the gas-phase dissociation Si(iPr)F2 → Si(iPr)F + F / r²SCAN-D4//ωB97X-D3(BJ) (remark: not checked against measurements) / BDE(0 K): 5.51 eV
gas-phase dissociation WO2(OH)(OtBu) → WO(OH)(OtBu) + O / ωB97M-V//ωB97X-D3(BJ) (remark: not checked against measurements) / BDE(0 K): 6.80 eV
gas-phase reaction Zn(N(CH3)2)(C2H5) → Zn(C2H5) + N(CH3)2 / a collision-limit estimate on PBE0-D3(BJ) with Lindemann falloff (remark: not checked against measurements) / lg(k_upper / s⁻¹) at 300 °C, 100 Pa of N2: -5.6
OH-terminated α-cristobalite SiO2(101) (4.9 single silanols/nm²), etch step (*O)3SiF + H2O(g) → (*O)2SiF(OH) + *OH (H2O breaking the Si-O back bond), 1.63 nm² cell / ωB97M-V//r²SCAN+rVV10 (remark: not checked against measurements) / reactant adsorption energy before reaction (negative means binding): -0.63 eV / ΔE_rxn (separated reactants → product): 0.45 eV / best-site reaction energy, ΔEr, with the separated reactants as the zero of energy: -0.15 eV
AlMe2Cl adsorbed on bare β-Si3N4(0001), coverage 0.67 per nm², intact / HSE06-D3//r²SCAN+rVV10 (remark: not checked against measurements; counts from the monomer, though the vapour can be largely dimers; the surface is metastable, as it has a lower form; at best metastable, as a reacted form is lower in r2SCAN+rVV10) / adsorption energy (negative if bound): -4.43 eV
F_i defect in amorphous In-Ga-Zn oxide, cation ratio In:Ga:Zn = 5:1:3, at a site where it rests at charge -1 as a fluoride ion, with F bonded to In at 2.23 Å, In at 2.23 Å, Zn at 2.38 Å, Fermi level at the conduction band minimum, against ½F2 / r2SCAN (remark: a learned potential made the glass; not checked against measurements; one site in one model) / E_form, charge state -1: -2.86 eV
K + Sr system (two neutral atoms in free space), lowest electronic state found, spin-unrestricted / scalar-relativistic r²SCAN / spin-squared expectation value ⟨S²⟩ at 2 Å: 0.81 / spin-squared expectation value ⟨S²⟩ at 2.2 Å: 0.88 / spin-squared expectation value ⟨S²⟩ at 2.4 Å: 0.90 / spin-squared expectation value ⟨S²⟩ at 2.6 Å: 0.92 / spin-squared expectation value ⟨S²⟩ at 2.8 Å: 0.93 / spin-squared expectation value ⟨S²⟩ at 3 Å: 0.94
amorphous InGaZnO4 of low density (5.53 g/cm³), Ga atom (neighbours O at 1.85, 1.88 and 1.88 Å; H at 1.55 Å; nearest metal Zn at 3.09 Å; 1.55 Å from the defect) at an O vacancy holding one H (charge -1; as H on metal; the missing O was bonded to 1 Ga and 2 Zn; nearest metals Ga at 1.6 Å, Zn at 2.4 Å, Zn at 2.8 Å, Zn at 3.3 Å and Ga at 3.3 Å) / HSE06 on r²SCAN geometries (remark: such values missed their lab check; a learned potential made the glass; metals trap two of the electrons, and in HSE06 such forms are almost never as stable as charge +1) / C_Q (e²qQ/h) of ⁷¹Ga: -25.6 MHz / quadrupolar asymmetry parameter ηQ: 0.05
decomposition of surface-bound CH3C(O)CHC(CH2)O to surface-bound CH2C(O)CHC(CH2)O and hydrogen adatom on Rh(211) / rev-vdW-DF2 (remark: this method missed its lab check) / transition-state energy relative to the adsorbed reactant: 0.53 eV
antiperovskite TlSc3C, r2SCAN structure / r²SCAN + Boltzmann transport with a constant mean free path (remark: this method missed its lab check; its Fermi surface is small, so slight doping could change this greatly) / low-field Hall coefficient R0 at T = 295 K: -173 ×10⁻¹⁰ m³/C
beta-SiC, Zn replacing C / DD-RSH-CAM / ε(4+/2+) − Ev: 0.75 eV / Ec − ε(4+/2+): 1.69 eV / ε(2+/1+) − Ev: 1.16 eV / Ec − ε(2+/1+): 1.29 eV / ε(1+/0) − Ev: 2.01 eV / Ec − ε(1+/0): 0.44 eV
amorphous HfO2 between W(110) electrodes with 6.2 more O per nm², W atom (bonded to 3 O at 2.09 to 2.23 Å and 4 W at 2.74 to 3.27 Å; in the electrode's outer plane) in a stack / r2SCAN (remark: one small model of the interface; the stack has a lower, rebuilt form) / Bader partial charge q of tungsten (ground state): 0.74 e
gaseous In(iPr-fmd)2⁺, singlet, cation of: bis(N,N'-diisopropylformamidinato)indium / ωB97X-D3(BJ) / charge on the In atom from Hirshfeld population analysis (HPA): 0.74 e / Hirshfeld charge on each N,N'-diisopropylformamidinato ligand: 0.13 e
missing N atom near the interface of a Si3N4 film on Si(001), 2.1 Å into the amorphous Si3N4 from interface 1, total charge +1, reaction: among the atoms of the N vacancy + H2, a step that breaks Si-Si and H-H and forms Si-H and Si-H / HISS + transition-state theory with a kT/h prefactor (remark: one path at one site in one model; a more direct path may be much lower; not checked against measurements) / common logarithm of the forward rate coefficient in s⁻¹, with zero-point correction, at 125 °C: -1.7 / common logarithm of the forward rate coefficient in s⁻¹, with zero-point correction, at 400 °C: 4.5 / log10 of the reverse-reaction rate per second with zero-point vibrational energy correction, 125 °C: -19.0 / log10 of the reverse-reaction rate per second with zero-point vibrational energy correction, 400 °C: -5.8
gas-phase dissociative electron attachment e⁻ + GaMe3 → GaMe2 + CH3⁻ / B2GP-PLYP-D3(BJ)//ωB97X-D3(BJ) (remark: not checked against measurements) / thermochemical threshold at 0 K: 3.22 eV
amorphous Al2O3 with 7.2 OH/nm², MoO2Cl2 adsorbed on a full inhibitor layer of butylamine (bound by BuNH2 + OH* → C4H10N* + H2O; 3.6 per nm²), 1.11 nm² cell, gas at 10 Pa / transition-state theory on optB88-vdW//r²SCAN+rVV10 (remark: not checked against measurements; one patch of a glass that a learned potential made; the slab has a lower form; with estimated vibrations) / log10 of the fractional coverage of physisorbed or chemisorbed intact molecules in equilibrium with the gas at 400 °C, not counting reactions: -6.3
Ge(110) surface with all other surface sites capped by H, reaction SiCl2(g) → SiCl2* (addition to dangling bonds; the Si atom bridges the two sites) at two bonded surface atoms (bare Ge and bare Ge), 1.36 nm² cell / r²SCAN+rVV10 / newly formed Si-Ge bond length in the product (shorter of two): 2.38 angstrom / interatomic distance of the longer of the two new Si-Ge bonds after the reaction: 2.38 angstrom
Cp-covered Cu(111), 1.41 nm² cell / r²SCAN+rVV10//rev-vdW-DF2 (remark: not checked against measurements) / adlayer formation energy per adsorbate at 0.7/nm², with gaseous CH4 and H2 as reference states: 5.56 eV / adlayer formation energy per adsorbate at 1.4/nm², with gaseous CH4 and H2 as reference states: 5.61 eV / adlayer formation energy per adsorbate at 2.1/nm², with gaseous CH4 and H2 as reference states: 5.68 eV / adlayer formation energy per adsorbate at 2.8/nm², with gaseous CH4 and H2 as reference states: 5.74 eV / adlayer formation energy per adsorbate at 3.5/nm², with gaseous CH4 and H2 as reference states: 6.10 eV / adlayer formation energy per adsorbate at 4.3/nm², with gaseous CH4 and H2 as reference states: 6.43 eV
WO2I2_ads → WOI2_ads + O_ads on silicon-terminated tetragonal WSi2(112) / harmonic transition-state theory on optB88-vdW//rev-vdW-DF2 (remark: the same calculation in rev-vdW-DF2 missed its lab check on barriers; the surface itself rearranges; an earlier saddle may be higher; no saddle was found on the path) / lg(k_fwd/s⁻¹) at 200 °C: 8.6 / lg(k_fwd/s⁻¹) at 300 °C: 9.5 / lg(k_fwd/s⁻¹) at 400 °C: 10.1 / log10 kb (s⁻¹ per site, unit coverages) at 300 °C: 8.1 / log10 of the reaction probability per gas-surface collision at 300 °C: 0.0
polar orthorhombic (Pca21) HfO2 with N on 9.38% of the anion sites and compensating vacancies on 4.69% of the O sites, stress-free, Hf32O55N6 cell, single domain, axis 1 the long one and 3 along the polarization as counted from fluorite / r²SCAN+rVV10 (remark: not checked against measurements) / piezoelectric coefficient d33: 0.5 pm/V / piezoelectric coefficient d31: -1.0 pm/V / piezoelectric coefficient d32: -1.9 pm/V / piezoelectric coefficient d15: 0.4 pm/V / piezoelectric coefficient d24: 9.3 pm/V / d33,f (clamped film, along c): -0.40 pm/V
elementary step PF3* + * → PF2* + F* on RuAl(100) with Al termination / rev-vdW-DF2 (remark: not checked against measurements; an adsorbate has partly split) / energy change of the surface reaction, each species adsorbed on its own: -0.43 eV
Ag in Fm-3m, adsorbed atomic Cl on the (111) surface, unreconstructed, with the B step (close-packed, with a triangular microfacet), on the vicinal (332) surface with terraces 13.2 Å wide, one Cl per 8.6 Å of step, with Cl at the step, in an fcc hollow, bonded to 2 Ag of the step's edge and 1 Ag of the terrace / r²SCAN+rVV10 on rescaled PBEsol geometries (remark: not checked against measurements) / E − E(most stable terrace site): -0.15 eV
amorphous gallium zinc oxide with an atomic Ga:Zn ratio of 1:2, O atom (neighbours Ga at 1.82 Å (which has 3 O), Zn at 1.92 Å (4 O), Zn at 2.04 Å (5 O); 2.93 Å from the defect) at an O vacancy (charge +1; the missing O was bonded to 2 Ga and 2 Zn; nearest metals Zn at 1.7 Å, Ga at 1.8 Å, Ga at 2.2 Å, Zn at 2.9 Å and Ga at 3.6 Å) / r2SCAN (remark: a learned potential made the glass; this form is never the stable one in HSE06) / Ns↑ − Ns↓ in the atom's PAW sphere: 0.004 electrons / p-projected spin density integrated over the atomic PAW sphere: 0.068 electrons
H solute atom at the [1-10]-axis Σ3 symmetric tilt CSL boundary on the (111) plane of bcc Mo, one solute atom per 0.69 nm² / PBEsol (remark: the same calculation in r2SCAN missed its lab check) / minimum segregation energy over all sites, relative to an interstitial site in bulk Mo (negative if bound): -0.98 eV
acid dissociation [CrF3(H2O)3] ⇌ [CrF3(OH)(H2O)2]⁻ + H⁺ in water / ωB97M-V/SMD//B3LYP-D4 with no outer waters and a literature proton hydration energy (remark: this method missed its lab check; the method's mean absolute error on like measurements is 4.1 log units; a structure keeps a stray imaginary mode) / ionisation constant pKa at 25 °C: 6.5 / ΔrG° at 25 °C: 37.4 kJ mol⁻¹
the gas-phase dissociation V(SiH3)Cl3 → VCl3 + SiH3 / PBE0-D3(BJ)//ωB97X-D3(BJ) (remark: not checked against measurements) / BDE(0 K): 1.34 eV
Pca2₁ ZrO2 with 6.25% Ce on the cation sites, stress-free, one quasi-random Zr30Ce2O64 cell / r2SCAN (remark: not checked against measurements) / average high-frequency dielectric constant ε∞: 5.16
non-crystalline Ta2O5, reaction Ta-O + NH3 → Ta-NH2 + H-O of one molecule with one Ta-O bond, at one 2.04 Å bond picked for a low transition state, with the attacked Ta bonded to 6 O, and the leaving O to 2 Ta at an angle of 159° to the bond / r²SCAN on r²SCAN+rVV10 geometries (remark: barely checked against measurements; a learned potential made the glass; other bonds change too; probably about 0.2 eV too low, to judge by coupled cluster on molecules; the search is unsure in glasses with a metal; the attacked bond doesn't fully break; includes a lasting rearrangement of the glass; a higher saddle may lie on the way) / saddle-point energy (isolated molecule + pristine glass taken as zero): 0.27 eV
wurtzite AlN in P6_3mc, C replacing Al, charge 0, spin 1/2, about Cs symmetry, nucleus: Al with 4 N at 1.87 to 1.94 Å, 2.76 Å from the atom with the most spin, mean of 2 alike / PBEsol on HSE06 geometries (remark: the isotropic part lacks core polarization) / ²⁷Al isotropic hyperfine coupling constant: 16.3 MHz / ²⁷Al anisotropic hyperfine constant b (A∥ = a + 2b): 1.57 MHz
gas-phase ion-pair dissociation e⁻ + WSF2 → WSF⁺ + F⁻ + e⁻ / CCSD(T)//ωB97X-D3(BJ) (remark: not checked against measurements) / thermochemical threshold at 0 K: 11.18 eV
amorphous In-Zn oxide (In:Zn = 1:3), In atom (bonded to 5 O; 3.69 Å from the defect) (the higher in shift of 2 such) at an O vacancy holding one H (charge -1; as H on metal; the missing O was bonded to 1 In and 3 Zn; nearest metals Zn at 1.5 Å, Zn at 1.7 Å, Zn at 1.8 Å, Zn at 2.6 Å and Zn at 2.9 Å) / r2SCAN (remark: not checked against measurements; a learned potential made the glass; metals trap two of the electrons, and in HSE06 such forms are almost never as stable as charge +1; without the cell's charged background, about 0.2 eV higher per unit of positive charge; with the core hole its sign may differ) / ΔEB(In 1s, initial state) with respect to the pristine-film In average: 0.28 eV / initial-state In 1s core-level shift (CLS) from the same atom's binding energy in the pristine structure: 0.05 eV
fluorinated monoclinic ZrO2(-111), with 18.0 F per nm², band of the Zr-F stretch of F bonded to two Zr (mixed with the antisymmetric Zr-F stretch of F bonded to three Zr; skeletal bend at Zr bonded to five F and three O; 6 modes per cell), 1.3 nm² cell / rev-vdW-DF2 / d_avg of the bonds involved in the stretching mode: 2.027 angstrom